Calculated properties

Compound  Theory  Result
Rh (111)/SrMg2N2 (10-11), fit 3  r2SCAN+rVV10  shortest distance across the interface 2.29 Å; interface dipole Δ 2.60 eV
Si (111)/YF3 (101)  r2SCAN+rVV10  shortest distance across the interface 1.74 Å
La2BiO2 (101)/InP (110)  r2SCAN+rVV10  shortest distance across the interface 2.26 Å; interface dipole Δ -3.19 eV
Ccce AuSn4(010) on Pm-3m BaZrO3(100)  r2SCAN+rVV10  shortest distance across the interface 2.16 Å; interface dipole Δ 1.20 eV
SrPd5 (10-10)/KLaS2 (0001)  r2SCAN+rVV10  shortest distance across the interface 3.09 Å; interface dipole Δ 2.58 eV
LuS (100)/ZnGa2S4 (100)  r2SCAN+rVV10  shortest distance across the interface 2.67 Å; interface dipole Δ -2.42 eV
Fddd TiSi2(001) on I-42d ZnSiAs2(110)  r2SCAN+rVV10  shortest distance across the interface 2.40 Å; interface dipole Δ -0.847 eV
BaNbO3 (110)/CaBr2 (010)  r2SCAN+rVV10  shortest distance across the interface 2.15 Å; interface dipole Δ -0.735 eV
TiSi (001)/LaCuO2 (11-20), fit 3  r2SCAN+rVV10  shortest distance across the interface 1.93 Å; interface dipole Δ 1.76 eV
ZrIr3 (110)/NaMgF3 (001)  r2SCAN+rVV10  shortest distance across the interface 2.14 Å; interface dipole Δ 0.354 eV
PtSi (101)/HfSiO4 (101)  r2SCAN+rVV10  shortest distance across the interface 1.70 Å; interface dipole Δ 0.777 eV
BiGaO3 (100)/trigonal SiO2 (10-10), fit 2  r2SCAN+rVV10  shortest distance across the interface 1.63 Å